Computed values

Task: estimate the DFT-HSE06 result for the v_Y defect in tetragonal yttrium orthotantalate (I41/a) (remark: further charges may be stable).
Answer: (+1/+3) level relative to the valence band maximum 0.83 eV, (+1/+3) level's depth below the conduction band minimum 5.22 eV, (0/+1) level relative to the valence band maximum 1.01 eV, (0/+1) level's depth below the conduction band minimum 5.05 eV, (−1/0) level relative to the valence band maximum 1.19 eV and (−1/0) level's depth below the conduction band minimum 4.87 eV

Task: estimate the DFT-HSE06 result for the F_O-v_O complex in zircon (ZrSiO4).
Answer: (+1/+3) level relative to the valence band maximum 3.32 eV, (+1/+3) level's depth below the conduction band minimum 3.14 eV, (−1/+1) level relative to the valence band maximum 5.44 eV, (−1/+1) level's depth below the conduction band minimum 1.01 eV, (−2/−1) level relative to the valence band maximum 5.75 eV and (−2/−1) level's depth below the conduction band minimum 0.70 eV

Task: estimate the DFT-HSE06 result for the Cu_i defect in α-potassium acid fluoride (I4/mcm).
Answer: (+1/+2) level relative to the valence band maximum 3.59 eV, (+1/+2) level's depth below the conduction band minimum 5.81 eV, (0/+1) level relative to the valence band maximum 7.36 eV, (0/+1) level's depth below the conduction band minimum 2.04 eV, (−1/0) level relative to the valence band maximum 7.50 eV and (−1/0) level's depth below the conduction band minimum 1.90 eV

Task: estimate the r2SCAN with HSE06 band edges result for the S_In defect in epsilon-diindium trisulfide (remark: further charges may be stable).
Answer: (−1/+1) level relative to the valence band maximum 1.28 eV and (−1/+1) level's depth below the conduction band minimum 0.11 eV

Task: estimate the DD-RSH-CAM result for the Ba_i defect in Ba2CaBi2 (Cmc21) (remark: further charges may be stable).
Answer: (+1/+2) level relative to the valence band maximum 1.31 eV and (+1/+2) level's depth below the conduction band minimum 0.16 eV

Experiment gives Ge (Fd-3m) a defect level above the valence band of 10.8 meV, or 0.0108 eV (for Al, acceptor, ground state) and a defect level above the valence band of 0.0102 eV (for Al, acceptor, ionization energy).
Task: estimate the DFT-HSE06 result for the Al_Ge defect in 4H-germanium (atomic position 4e: 0, 0, 0.09).
Answer: (−1/0) level relative to the valence band maximum 0.02 eV and (−1/0) level's depth below the conduction band minimum 0.55 eV

Task: estimate the DFT-r2SCAN result for the v_Zr-H_i complex in hafnium zirconate (Pc) (long-range-ordered alloy) (remark: the host may rearrange around v_Zr–H_i(+2); a lower state of v_Zr–H_i(+2) may be missing; the host may rearrange around v_Zr–H_i(+1)).
Answer: (+1/+2) level relative to the valence band maximum -0.02 eV

Q: What does DFT-r2SCAN give for the Ca_Ga-v_Ga complex in hexagonal gallium mononitride (remark: the host may rearrange around Ca_Ga–v_Ga(0); the host may rearrange around Ca_Ga–v_Ga(-1); Ca_Ga–v_Ga can rearrange into a lower defect)?
A: The (−1/0) level relative to the valence band maximum is 1.15 eV.

Task: estimate the PBE0 result for the C_O-Lu_Hf complex in monoclinic hafnium(IV) oxide.
Answer: (+2/+3) level relative to the valence band maximum 3.01 eV, (0/+2) level relative to the valence band maximum 3.52 eV and (−3/0) level relative to the valence band maximum 3.83 eV

Task: estimate the r2SCAN with HSE06 band edges result for the Ni_i defect in wurtzite aluminium nitride (P63mc).
Answer: (+1/+2) level relative to the valence band maximum 2.05 eV, (+1/+2) level's depth below the conduction band minimum 3.55 eV, (0/+1) level relative to the valence band maximum 2.72 eV, (0/+1) level's depth below the conduction band minimum 2.88 eV, (−1/0) level relative to the valence band maximum 5.58 eV and (−1/0) level's depth below the conduction band minimum 0.02 eV

Q: What does DD-RSH-CAM give for the Mg_Pr defect in praseodymium oxytelluride (I4/mmm) (remark: further charges may be stable; 4f levels left out)?
A: The (−1/0) level relative to the valence band maximum is 0.69 eV and the (−1/0) level's depth below the conduction band minimum is 1.97 eV.

Task: estimate the DFT-HSE06 result for the v_Te defect in HgCd7Te8 (F-43m) (atomic position 16e: 0.87, 0.87, 0.87) (remark: further charges may be stable).
Answer: (0/+2) level relative to the valence band maximum 0.74 eV and (0/+2) level's depth below the conduction band minimum 0.53 eV

Q: What does PBE0 give for the Li_Zn defect in indium gallium zinc oxide (P2/m) (long-range-ordered alloy)?
A: The (0/+1) level relative to the valence band maximum is 0.57 eV and the (−1/0) level relative to the valence band maximum is 0.98 eV.

Task: estimate the r2SCAN with HSE06 band edges result for the Si_Ga defect in chalcopyrite GaAlP2.
Answer: (0/+1) level relative to the valence band maximum 2.24 eV and (0/+1) level's depth below the conduction band minimum 0.05 eV

Q: What does r2SCAN+rVV10 with HSE06 band edges give for the Sb_Ge defect in Rb2GeS3 (C2/m)?
A: The (0/+1) level relative to the valence band maximum is 1.64 eV, the (0/+1) level's depth below the conduction band minimum is 1.75 eV, the (−1/0) level relative to the valence band maximum is 1.90 eV and the (−1/0) level's depth below the conduction band minimum is 1.50 eV.

Q: What does r2SCAN with HSE06 band edges give for the Sn_Sb defect in DyPtSb (F-43m) (remark: 4f levels left out)?
A: The (−1/0) level relative to the valence band maximum is 0.01 eV and the (−1/0) level's depth below the conduction band minimum is 0.76 eV.

Task: estimate the r2SCAN with HSE06 band edges result for the F_O defect in Li2PdO2 (Immm).
Answer: (0/+1) level relative to the valence band maximum 1.67 eV, (0/+1) level's depth below the conduction band minimum 1.52 eV, (−1/0) level relative to the valence band maximum 2.27 eV and (−1/0) level's depth below the conduction band minimum 0.93 eV

Q: What does DFT-HSE06 give for the v_S defect in digallium trisulfide (Imm2) (at (0, 0, 0.24), Wyckoff 2a) (remark: further charges may be stable)?
A: The (0/+2) level relative to the valence band maximum is 0.15 eV, the (0/+2) level's depth below the conduction band minimum is 2.43 eV, the (−2/0) level relative to the valence band maximum is 2.15 eV and the (−2/0) level's depth below the conduction band minimum is 0.43 eV.

Q: What does DFT-HSE06 give for Al on Si's site in BaSc2Si3O10 (P21/m) (site 2e at 0.43 0.25 0.01) (remark: further charges may be stable)?
A: The (−1/0) level relative to the valence band maximum is 0.64 eV and the (−1/0) level's depth below the conduction band minimum is 6.20 eV.

Task: estimate the DFT-HSE06 result for the v_Cu defect in copper(I) dicyanamide (Cmcm) (remark: further charges may be stable).
Answer: (−1/0) level relative to the valence band maximum 1.16 eV and (−1/0) level's depth below the conduction band minimum 2.24 eV

Q: What does DFT-HSE06 give for the Se_As defect in CuGa3As2Se2 (P-4m2)?
A: The (0/+1) level relative to the valence band maximum is 0.97 eV and the (0/+1) level's depth below the conduction band minimum is 0.00 eV.

Task: estimate the r2SCAN with HSE06 band edges result for the Mg_Sc defect in ScWN3 (P21/m) (remark: further charges may be stable).
Answer: (−1/0) level relative to the valence band maximum 0.36 eV and (−1/0) level's depth below the conduction band minimum 2.23 eV

Task: estimate the DFT-HSE06 result for the Sn_In defect in Cu2HgIn2S5 (Cm) (at (0.59, 0, 0.61), Wyckoff 2a).
Answer: (0/+1) level relative to the valence band maximum 0.74 eV and (0/+1) level's depth below the conduction band minimum 0.00 eV

Task: estimate the DFT-HSE06 result for the N_O-Y_Ge complex in α-quartz germanium(IV) oxide (remark: N_O–Y_Ge can rearrange into a lower defect; the host may rearrange around N_O–Y_Ge(+1); the host may rearrange around N_O–Y_Ge(+2)).
Answer: (+1/+2) level relative to the valence band maximum 1.80 eV and (+1/+2) level's depth below the conduction band minimum 3.67 eV